DFT results

[binary-encounter-Bethe (BEB) theory on Hartree-Fock orbitals with an ωB97M-V threshold] gaseous P(OMe), name: methoxophosphorus (remark: not checked against measurements): total electron-impact ionization cross section at 10 eV = 0.272 Å², total electron-impact ionization cross section at 12 eV = 0.693 Å², total electron-impact ionization cross section at 15 eV = 1.44 Å², total electron-impact ionization cross section at 20 eV = 2.94 Å², total electron-impact ionization cross section at 30 eV = 5.28 Å², total electron-impact ionization cross section at 50 eV = 7.19 Å²
[binary-encounter-Bethe (BEB) theory on Hartree-Fock orbitals with an ωB97M-V threshold] gaseous Pt(CO)2(PH3), name: dicarbonyl(phosphine)platinum (remark: not checked against measurements; Hartree-Fock's electronic state may differ from DFT's): total electron-impact ionization cross section at 10 eV = 0.291 Å², total electron-impact ionization cross section at 12 eV = 1.04 Å², total electron-impact ionization cross section at 15 eV = 2.44 Å², total electron-impact ionization cross section at 20 eV = 5.37 Å², total electron-impact ionization cross section at 30 eV = 10.2 Å², total electron-impact ionization cross section at 50 eV = 14.4 Å²
[binary-encounter-Bethe (BEB) theory on Hartree-Fock orbitals with an ωB97M-V threshold] gaseous Pt(PF3)4, name: tetrakis(trifluorophosphine)platinum (remark: not checked against measurements; Hartree-Fock's electronic state may differ from DFT's): total electron-impact ionization cross section at 10 eV = 0.0847 Å², total electron-impact ionization cross section at 12 eV = 0.769 Å², total electron-impact ionization cross section at 15 eV = 1.79 Å², total electron-impact ionization cross section at 20 eV = 3.91 Å², total electron-impact ionization cross section at 30 eV = 10.9 Å², total electron-impact ionization cross section at 50 eV = 19.1 Å²
[binary-encounter-Bethe (BEB) theory on Hartree-Fock orbitals with an ωB97M-V threshold] gaseous ZnMe(OEt), name: ethoxo(methyl)zinc (remark: not checked against measurements): total electron-impact ionization cross section at 10 eV = 0.176 Å², total electron-impact ionization cross section at 12 eV = 0.714 Å², total electron-impact ionization cross section at 15 eV = 1.77 Å², total electron-impact ionization cross section at 20 eV = 4.41 Å², total electron-impact ionization cross section at 30 eV = 8.40 Å², total electron-impact ionization cross section at 50 eV = 12.0 Å²
[binary-encounter-Bethe (BEB) theory on Hartree-Fock orbitals with an ωB97M-V threshold] gaseous TaOI2, name: diiodooxotantalum (remark: not checked against measurements; Hartree-Fock's electronic state may differ from DFT's): total electron-impact ionization cross section at 10 eV = 0.135 Å², total electron-impact ionization cross section at 12 eV = 0.921 Å², total electron-impact ionization cross section at 15 eV = 3.51 Å², total electron-impact ionization cross section at 20 eV = 7.46 Å², total electron-impact ionization cross section at 30 eV = 11.9 Å², total electron-impact ionization cross section at 50 eV = 14.7 Å²
[binary-encounter-Bethe (BEB) theory on Hartree-Fock orbitals with an ωB97M-V threshold] gaseous SnEt4, name: tetraethyltin (remark: not checked against measurements): total electron-impact ionization cross section at 10 eV = 0.661 Å², total electron-impact ionization cross section at 12 eV = 1.83 Å², total electron-impact ionization cross section at 15 eV = 4.21 Å², total electron-impact ionization cross section at 20 eV = 10.3 Å², total electron-impact ionization cross section at 30 eV = 19.0 Å², total electron-impact ionization cross section at 50 eV = 25.9 Å²
[binary-encounter-Bethe (BEB) theory on Hartree-Fock orbitals with an ωB97M-V threshold] gaseous S3, name: trisulfur (remark: not checked against measurements): total electron-impact ionization cross section at 10 eV = 0.0618 Å², total electron-impact ionization cross section at 12 eV = 0.964 Å², total electron-impact ionization cross section at 15 eV = 2.41 Å², total electron-impact ionization cross section at 20 eV = 4.95 Å², total electron-impact ionization cross section at 30 eV = 8.07 Å², total electron-impact ionization cross section at 50 eV = 10.2 Å²
[binary-encounter-Bethe (BEB) theory on Hartree-Fock orbitals with an ωB97M-V threshold] gaseous RhH2Cl, name: chlorodihydridorhodium (remark: not checked against measurements; Hartree-Fock's electronic state may differ from DFT's; a species has a lower, rearranged form): total electron-impact ionization cross section at 10 eV = 0.113 Å², total electron-impact ionization cross section at 12 eV = 0.657 Å², total electron-impact ionization cross section at 15 eV = 1.81 Å², total electron-impact ionization cross section at 20 eV = 4.14 Å², total electron-impact ionization cross section at 30 eV = 7.03 Å², total electron-impact ionization cross section at 50 eV = 9.28 Å²
[binary-encounter-Bethe (BEB) theory on Hartree-Fock orbitals with an ωB97M-V threshold] gaseous IrCl, name: iridium monochloride (remark: not checked against measurements; its ionization threshold is unsure; Hartree-Fock's electronic state may differ from DFT's): total electron-impact ionization cross section at 10 eV = 0.0652 Å², total electron-impact ionization cross section at 12 eV = 0.632 Å², total electron-impact ionization cross section at 15 eV = 1.99 Å², total electron-impact ionization cross section at 20 eV = 4.29 Å², total electron-impact ionization cross section at 30 eV = 7.05 Å², total electron-impact ionization cross section at 50 eV = 9.10 Å²
[binary-encounter-Bethe (BEB) theory on Hartree-Fock orbitals with an ωB97M-V threshold] gaseous PMe, name: methylphosphorus (remark: not checked against measurements): total electron-impact ionization cross section at 10 eV = 0.286 Å², total electron-impact ionization cross section at 12 eV = 0.842 Å², total electron-impact ionization cross section at 15 eV = 1.79 Å², total electron-impact ionization cross section at 20 eV = 3.38 Å², total electron-impact ionization cross section at 30 eV = 5.47 Å², total electron-impact ionization cross section at 50 eV = 6.86 Å²
[binary-encounter-Bethe (BEB) theory on Hartree-Fock orbitals with an ωB97M-V threshold] gaseous AlMe3(OH2), name: aquatrimethylaluminium (remark: not checked against measurements): total electron-impact ionization cross section at 10 eV = 0.154 Å², total electron-impact ionization cross section at 12 eV = 0.774 Å², total electron-impact ionization cross section at 15 eV = 2.27 Å², total electron-impact ionization cross section at 20 eV = 5.72 Å², total electron-impact ionization cross section at 30 eV = 10.5 Å², total electron-impact ionization cross section at 50 eV = 14.1 Å²
[binary-encounter-Bethe (BEB) theory on Hartree-Fock orbitals with an ωB97M-V threshold] gaseous ZrCp2Me2, name: bis(cyclopentadienyl)dimethylzirconium (remark: not checked against measurements; Hartree-Fock's electronic state may differ from DFT's): total electron-impact ionization cross section at 10 eV = 0.621 Å², total electron-impact ionization cross section at 12 eV = 2.59 Å², total electron-impact ionization cross section at 15 eV = 5.63 Å², total electron-impact ionization cross section at 20 eV = 12.4 Å², total electron-impact ionization cross section at 30 eV = 22.2 Å², total electron-impact ionization cross section at 50 eV = 30.2 Å²
[binary-encounter-Bethe (BEB) theory on Hartree-Fock orbitals with an ωB97M-V threshold] gaseous MoHF2, name: difluorohydridomolybdenum (remark: not checked against measurements; Hartree-Fock's electronic state may differ from DFT's): total electron-impact ionization cross section at 10 eV = 0.0421 Å², total electron-impact ionization cross section at 12 eV = 0.191 Å², total electron-impact ionization cross section at 15 eV = 0.650 Å², total electron-impact ionization cross section at 20 eV = 1.73 Å², total electron-impact ionization cross section at 30 eV = 3.77 Å², total electron-impact ionization cross section at 50 eV = 5.60 Å²
[binary-encounter-Bethe (BEB) theory on Hartree-Fock orbitals with an ωB97M-V threshold] gaseous SnCl2(NCMe), name: (acetonitrile)dichlorotin (remark: not checked against measurements): total electron-impact ionization cross section at 10 eV = 0.0968 Å², total electron-impact ionization cross section at 12 eV = 0.588 Å², total electron-impact ionization cross section at 15 eV = 2.57 Å², total electron-impact ionization cross section at 20 eV = 6.25 Å², total electron-impact ionization cross section at 30 eV = 11.3 Å², total electron-impact ionization cross section at 50 eV = 15.3 Å²
[binary-encounter-Bethe (BEB) theory on Hartree-Fock orbitals with an ωB97M-V threshold] gaseous FeCl2(CO)2, name: dicarbonyldichloroiron (remark: not checked against measurements; Hartree-Fock's electronic state may differ from DFT's): total electron-impact ionization cross section at 10 eV = 0.0864 Å², total electron-impact ionization cross section at 12 eV = 0.447 Å², total electron-impact ionization cross section at 15 eV = 2.08 Å², total electron-impact ionization cross section at 20 eV = 4.68 Å², total electron-impact ionization cross section at 30 eV = 8.96 Å², total electron-impact ionization cross section at 50 eV = 12.9 Å²
[binary-encounter-Bethe (BEB) theory on Hartree-Fock orbitals with an ωB97M-V threshold] gaseous AlCl, name: aluminium monochloride (remark: not checked against measurements): total electron-impact ionization cross section at 10 eV = 0.169 Å², total electron-impact ionization cross section at 12 eV = 0.711 Å², total electron-impact ionization cross section at 15 eV = 1.86 Å², total electron-impact ionization cross section at 20 eV = 3.70 Å², total electron-impact ionization cross section at 30 eV = 5.63 Å², total electron-impact ionization cross section at 50 eV = 6.73 Å²
[binary-encounter-Bethe (BEB) theory on Hartree-Fock orbitals with an ωB97M-V threshold] gaseous SH(NEt2), name: (diethylamido)hydridosulfur (remark: not checked against measurements): total electron-impact ionization cross section at 10 eV = 0.240 Å², total electron-impact ionization cross section at 12 eV = 0.862 Å², total electron-impact ionization cross section at 15 eV = 2.31 Å², total electron-impact ionization cross section at 20 eV = 5.88 Å², total electron-impact ionization cross section at 30 eV = 11.2 Å², total electron-impact ionization cross section at 50 eV = 15.7 Å²
[binary-encounter-Bethe (BEB) theory on Hartree-Fock orbitals with an ωB97M-V threshold] gaseous TiI2, name: titanium diiodide (remark: not checked against measurements; Hartree-Fock's electronic state may differ from DFT's): total electron-impact ionization cross section at 10 eV = 1.17 Å², total electron-impact ionization cross section at 12 eV = 3.32 Å², total electron-impact ionization cross section at 15 eV = 6.65 Å², total electron-impact ionization cross section at 20 eV = 10.5 Å², total electron-impact ionization cross section at 30 eV = 14.2 Å², total electron-impact ionization cross section at 50 eV = 15.8 Å²
[binary-encounter-Bethe (BEB) theory on Hartree-Fock orbitals with an ωB97M-V threshold] gaseous TiHCl, name: chlorohydridotitanium (remark: not checked against measurements; Hartree-Fock's electronic state may differ from DFT's): total electron-impact ionization cross section at 10 eV = 0.167 Å², total electron-impact ionization cross section at 12 eV = 0.490 Å², total electron-impact ionization cross section at 15 eV = 1.79 Å², total electron-impact ionization cross section at 20 eV = 3.72 Å², total electron-impact ionization cross section at 30 eV = 5.89 Å², total electron-impact ionization cross section at 50 eV = 7.39 Å²
[binary-encounter-Bethe (BEB) theory on Hartree-Fock orbitals with an ωB97M-V threshold] gaseous SOI2, name: diiodooxosulfur (remark: not checked against measurements): total electron-impact ionization cross section at 10 eV = 0.175 Å², total electron-impact ionization cross section at 12 eV = 1.28 Å², total electron-impact ionization cross section at 15 eV = 3.69 Å², total electron-impact ionization cross section at 20 eV = 6.98 Å², total electron-impact ionization cross section at 30 eV = 11.1 Å², total electron-impact ionization cross section at 50 eV = 13.9 Å²
[binary-encounter-Bethe (BEB) theory on Hartree-Fock orbitals with an ωB97M-V threshold] gaseous EtNH2, name: ethylamine (remark: not checked against measurements): total electron-impact ionization cross section at 10 eV = 0.0605 Å², total electron-impact ionization cross section at 12 eV = 0.311 Å², total electron-impact ionization cross section at 15 eV = 0.861 Å², total electron-impact ionization cross section at 20 eV = 2.54 Å², total electron-impact ionization cross section at 30 eV = 5.21 Å², total electron-impact ionization cross section at 50 eV = 7.56 Å²
[binary-encounter-Bethe (BEB) theory on Hartree-Fock orbitals with an ωB97M-V threshold] gaseous WF3(NH2), name: amidotrifluorotungsten (remark: not checked against measurements; Hartree-Fock's electronic state may differ from DFT's): total electron-impact ionization cross section at 10 eV = 0.129 Å², total electron-impact ionization cross section at 12 eV = 0.428 Å², total electron-impact ionization cross section at 15 eV = 0.991 Å², total electron-impact ionization cross section at 20 eV = 2.15 Å², total electron-impact ionization cross section at 30 eV = 4.94 Å², total electron-impact ionization cross section at 50 eV = 7.72 Å²
[binary-encounter-Bethe (BEB) theory on Hartree-Fock orbitals with an ωB97M-V threshold] gaseous Si(OMe)3(StBu), name: (tert-butanethiolato)trimethoxysilane (remark: not checked against measurements): total electron-impact ionization cross section at 10 eV = 0.261 Å², total electron-impact ionization cross section at 12 eV = 0.821 Å², total electron-impact ionization cross section at 15 eV = 3.01 Å², total electron-impact ionization cross section at 20 eV = 8.74 Å², total electron-impact ionization cross section at 30 eV = 18.1 Å², total electron-impact ionization cross section at 50 eV = 26.5 Å²
[binary-encounter-Bethe (BEB) theory on Hartree-Fock orbitals with an ωB97M-V threshold] gaseous AsBr, name: arsenic monobromide (remark: not checked against measurements): total electron-impact ionization cross section at 10 eV = 0.307 Å², total electron-impact ionization cross section at 12 eV = 0.870 Å², total electron-impact ionization cross section at 15 eV = 2.40 Å², total electron-impact ionization cross section at 20 eV = 4.51 Å², total electron-impact ionization cross section at 30 eV = 6.87 Å², total electron-impact ionization cross section at 50 eV = 8.23 Å²